Calculated properties

Pt3V (Pm-3m), (111) slab, 9.1 Å thin film by r2SCAN (remark: doubtful) → specific surface energy 1.92 J m⁻²